DFT results

ScCu2Si2 (space group I4/mmm, no. 139) by TASK (remark: not checked against measurements) => Fermi surface area summed over both spins 16.6 Å⁻², mean Fermi velocity 8.33 ×10⁵ m/s, density of states at the Fermi level 0.187 states/(eV atom)
LiIrIn2 (space group Fm-3m) by DFT (PBEsol) (remark: not checked against measurements) => Fermi surface area summed over both spins 31.7 Å⁻², mean Fermi velocity 9.48 ×10⁵ m/s, density of states at the Fermi level 0.365 states/(eV atom)
C40 vanadium disilicide by DFT (PBEsol) (remark: not checked against measurements) => Fermi surface area summed over both spins 18.9 Å⁻², mean Fermi velocity 2.66 ×10⁵ m/s, density of states at the Fermi level 0.750 states/(eV atom)
ScNi2Si2 (space group I4/mmm, no. 139) by r2SCAN meta-GGA (remark: not checked against measurements) => Fermi surface area summed over both spins 33.5 Å⁻², mean Fermi velocity 4.86 ×10⁵ m/s, density of states at the Fermi level 0.678 states/(eV atom)
beta-WB (space group Cmcm) by DFT (PBEsol) (remark: not checked against measurements) => Fermi surface area summed over both spins 43.9 Å⁻², mean Fermi velocity 7.78 ×10⁵ m/s, density of states at the Fermi level 0.408 states/(eV atom)
RhTe (rhodium monotelluride) (space group P63/mmc, no. 194) by r2SCAN + spin-orbit coupling (remark: not checked against measurements) => Fermi surface area summed over both spins 27.9 Å⁻², mean Fermi velocity 6.42 ×10⁵ m/s, density of states at the Fermi level 0.608 states/(eV atom)
Ti2AlC MAX phase by TASK (remark: not checked against measurements) => Fermi surface area summed over both spins 18.6 Å⁻², mean Fermi velocity 5.65 ×10⁵ m/s, density of states at the Fermi level 0.290 states/(eV atom)
LuSi (lutetium monosilicide) (space group Cmcm, no. 63) by r2SCAN + spin-orbit coupling (remark: not checked against measurements) => Fermi surface area summed over both spins 19.1 Å⁻², mean Fermi velocity 5.88 ×10⁵ m/s, density of states at the Fermi level 0.420 states/(eV atom)
D022 titanium trialuminide (space group I4/mmm, no. 139), D0₂₂ phase by HSE06 hybrid DFT (remark: not checked against measurements) => Fermi surface area summed over both spins 21.2 Å⁻², mean Fermi velocity 6.83 ×10⁵ m/s, density of states at the Fermi level 0.324 states/(eV atom)
Heusler Pd2ScAl (space group Fm-3m) by r2SCAN meta-GGA (remark: not checked against measurements; the lattice has imaginary phonons at 295 K in one or more functionals) => Fermi surface area summed over both spins 31.8 Å⁻², mean Fermi velocity 6.95 ×10⁵ m/s, density of states at the Fermi level 0.466 states/(eV atom)
Pd5AgP (space group P4/mmm, no. 123) by DFT (PBEsol) (remark: not checked against measurements) => Fermi surface area summed over both spins 25.5 Å⁻², mean Fermi velocity 6.17 ×10⁵ m/s, density of states at the Fermi level 0.432 states/(eV atom)
beta-molybdenum monoboride (space group Cmcm, no. 63) by HSE06 hybrid DFT (remark: not checked against measurements) => Fermi surface area summed over both spins 40.9 Å⁻², mean Fermi velocity 8.00 ×10⁵ m/s, density of states at the Fermi level 0.362 states/(eV atom)
ZrCuGa (space group P63/mmc, no. 194) by HSE06 hybrid DFT (remark: not checked against measurements; the lattice has imaginary phonons at 295 K in one or more functionals) => Fermi surface area summed over both spins 25.0 Å⁻², mean Fermi velocity 5.12 ×10⁵ m/s, density of states at the Fermi level 0.610 states/(eV atom)
B2 ScCu (space group Pm-3m, no. 221) by TASK (remark: not checked against measurements) => Fermi surface area summed over both spins 34.1 Å⁻², mean Fermi velocity 6.57 ×10⁵ m/s, density of states at the Fermi level 0.573 states/(eV atom)
ScNi (space group Pm-3m, no. 221) by r2SCAN + spin-orbit coupling (remark: not checked against measurements) => Fermi surface area summed over both spins 42.5 Å⁻², mean Fermi velocity 6.36 ×10⁵ m/s, density of states at the Fermi level 0.652 states/(eV atom)
NiAs-type IrSn (space group P63/mmc) by r2SCAN meta-GGA (remark: not checked against measurements) => Fermi surface area summed over both spins 27.4 Å⁻², mean Fermi velocity 9.48 ×10⁵ m/s, density of states at the Fermi level 0.366 states/(eV atom)
Pd2B (space group Pnnm, no. 58) by r2SCAN + spin-orbit coupling (remark: not checked against measurements) => Fermi surface area summed over both spins 25.4 Å⁻², mean Fermi velocity 8.23 ×10⁵ m/s, density of states at the Fermi level 0.264 states/(eV atom)
CaRh2Ge2 (space group I4/mmm, no. 139) by LAK (remark: not checked against measurements) => Fermi surface area summed over both spins 16.6 Å⁻², mean Fermi velocity 7.33 ×10⁵ m/s, density of states at the Fermi level 0.264 states/(eV atom)
Li (lithium metal) (space group Im-3m, no. 229) by r2SCAN + spin-orbit coupling (remark: not checked against measurements) => Fermi surface area summed over both spins 31.7 Å⁻², mean Fermi velocity 9.56 ×10⁵ m/s, density of states at the Fermi level 0.433 states/(eV atom)
MgAg2Cd (space group Fm-3m, no. 225) by LAK (remark: not checked against measurements) => Fermi surface area summed over both spins 32.8 Å⁻², mean Fermi velocity 14.8 ×10⁵ m/s, density of states at the Fermi level 0.255 states/(eV atom)
Pt2CuIn (space group P4/mmm, no. 123) by r2SCAN (VASP) (remark: not checked against measurements) => Fermi surface area summed over both spins 19.3 Å⁻², mean Fermi velocity 8.22 ×10⁵ m/s, density of states at the Fermi level 0.246 states/(eV atom)
A15 triniobium aluminide (space group Pm-3n, no. 223) by HSE06 hybrid DFT (remark: not checked against measurements; the lattice has imaginary phonons at 295 K in one or more functionals; this method has a lower state, which isn't used) => Fermi surface area summed over both spins 40.7 Å⁻², mean Fermi velocity 3.45 ×10⁵ m/s, density of states at the Fermi level 1.51 states/(eV atom)
Ta2AlC MAX phase by HSE06 hybrid DFT (remark: not checked against measurements) => Fermi surface area summed over both spins 22.0 Å⁻², mean Fermi velocity 7.99 ×10⁵ m/s, density of states at the Fermi level 0.274 states/(eV atom)
V3B2 (space group P4/mbm, no. 127) by r2SCAN + spin-orbit coupling (remark: not checked against measurements) => Fermi surface area summed over both spins 22.1 Å⁻², mean Fermi velocity 4.66 ×10⁵ m/s, density of states at the Fermi level 0.308 states/(eV atom)